- HfMoC (hafnium molybdenum carbide) [R3m]: PBEsol elastic modulus C44 -11.48 GPa, Drude ħω_p (rms average over x, y and z) 3.866 eV, basal-plane Drude plasma energy ħω_p 3.785 eV, intraband plasma energy for polarisation parallel to the c axis 4.023 eV, orientationally averaged ρλ figure of merit 12.44 10⁻¹⁶ Ω m², ρ0λ within the basal plane 12.63 10⁻¹⁶ Ω m²
- intermetallic Ag₂CuAl [I4̄m2]: EAM (force field) elastic modulus C44 53.50 GPa, Poisson's ratio (Voigt–Reuss–Hill average) 0.361, polycrystalline longitudinal elastic wave velocity vl 4.647 km/s, speed of sound (shear waves, polycrystal) 2.167 km/s, ΘD (elastic) 289.4 K